Task: estimate the PBEsol result for Mo2P3 [P-6m2].
Answer: resistivity at 300 K 26.5 μΩ cm

Q: What does r²SCAN+D3(BJ)-ATM give for AuBiO6Sr2 [C2/m, no. 12] (-0.8% isotropic strain within the (010) plane)?
A: The mean electronic relative permittivity is 4.960 and the long-wavelength refractive index (mean over directions) is 2.227.

Task: estimate the N12 result for Cd4Te5Zn [I-4m2, no. 119].
Answer: energy of formation -0.38 eV per atom

Q: What does WC give for AlTaW6 [P4/mmm, no. 123]?
A: The computed band gap is 0.00 eV.

Task: estimate the r²SCAN+SOC result for CuGe3La3 [Imm2, no. 44] (-3% isotropic strain within the (001) plane).
Answer: density of states within about 0.2 eV of the Fermi level 0.732 states/eV per atom

Task: estimate the r2SCAN result for Ni2TaW3 [Fmm2, no. 42].
Answer: density of states within about 0.4 eV of the Fermi level 0.829 states/eV per atom, highest zone-centre vibration of the computed cell 356.4 cm⁻¹ and energy of mixing from W2Ni and Ta2Ni in the I4/mcm structure -11.04 meV/atom

Q: What does PBEsol give for As2Ga4NSb [I-42m, no. 121] (at 0.5 GPa)?
A: The volume is 20.1 Å³ per atom.

Q: What does HISS give for CuPd3 [P4/mmm, no. 123]?
A: The volume is 14.3 Å³ per atom.